DFT results

[PBE] Hg₂SSe [P3m1], biaxial ε_∥ = -3%, (0001) plane: minimum optical phonon frequency ω_min at the Γ point (imaginary modes negative) = 20.06 1/cm
[PBE] LaLuO₃ [P3m1]: minimum optical phonon frequency ω_min at the Γ point (imaginary modes negative) = 93.94 1/cm, direction-averaged optical dielectric constant = 4.499
[LDA] GaAl₂N₂Sb [P3m1]: minimum optical phonon frequency ω_min at the Γ point (imaginary modes negative) = 31.53 1/cm
[PET-OMat-S (machine-learned potential)] InGaN2 [P-4m2]: minimum optical phonon frequency ω_min at the Γ point (imaginary modes negative) = 147.1 1/cm
[PET-MAD-S 1.6 (machine-learned potential)] CsKHfF6 [P3m1]: minimum optical phonon frequency ω_min at the Γ point (imaginary modes negative) = -32.41 1/cm
[PET-OMat-S+D3(BJ) (machine-learned potential)] SnMoS₄ [P-6m2], biaxial ε_∥ = +2%, (0001) plane: minimum optical phonon frequency ω_min at the Γ point (imaginary modes negative) = -35.22 1/cm
[PET-OMat-S (machine-learned potential)] CeNi₄Cd [F-43m], uniaxial strain ε = +1.5% along [001]: minimum optical phonon frequency ω_min at the Γ point (imaginary modes negative) = 105.1 1/cm
[PBEsol] TaNbC₂ [P4/mmm]: minimum optical phonon frequency ω_min at the Γ point (imaginary modes negative) = 183.5 1/cm
[LDA] ZrTiO4 [I-4m2], +2% biaxial strain in the (001) plane: minimum optical phonon frequency ω_min at the Γ point (imaginary modes negative) = -181.5 1/cm, direction-averaged optical dielectric constant = 5.665, polarization-averaged long-wavelength refractive index = 2.380, double refraction (n_e − n_o) = -0.146; vs lab value: ZrTiO4 (Pbcn): refractive index = 2.2 (film, at 500 nm)
[PBEsol] ScAlN₂ [P4/mmm]: minimum optical phonon frequency ω_min at the Γ point (imaginary modes negative) = 192.0 1/cm
[PET-OMat-S (machine-learned potential)] Al5N3P2 [R-3m]: minimum optical phonon frequency ω_min at the Γ point (imaginary modes negative) = 121.0 1/cm
[SevenNet-l3i5+D3(BJ) (machine-learned potential)] GeSSe [P3m1], biaxial ε_∥ = -2.4%, (0001) plane: minimum optical phonon frequency ω_min at the Γ point (imaginary modes negative) = 136.0 1/cm
[PBE+D3(BJ)] WMoS₄ [P-6m2], biaxial ε_∥ = +2%, (0001) plane: minimum optical phonon frequency ω_min at the Γ point (imaginary modes negative) = 32.14 1/cm, direction-averaged optical dielectric constant = 12.47, polarization-averaged long-wavelength refractive index = 3.532
[PBE] CaBaHf₂O₆ [P4/mmm]: minimum optical phonon frequency ω_min at the Γ point (imaginary modes negative) = -125.5 1/cm, direction-averaged optical dielectric constant = 4.534, polarization-averaged long-wavelength refractive index = 2.129, double refraction (n_e − n_o) = 0.000
[PBEsol] rock-salt LiCl [Fm-3m], +4.5% (110) biaxial strain, out-of-plane dimension fixed: minimum optical phonon frequency ω_min at the Γ point (imaginary modes negative) = 109.9 1/cm, direction-averaged optical dielectric constant = 2.964, polarization-averaged long-wavelength refractive index = 1.722; vs lab value: unstrained LiCl (Fm-3m): electronic permittivity = 2.75 (optical); unstrained LiCl (NaCl type, Fm-3m): refractive index = 1.662 (at 589 nm, 291 K)
[PBEsol] In₂BSbAs₂ [Imm2]: minimum optical phonon frequency ω_min at the Γ point (imaginary modes negative) = 50.41 1/cm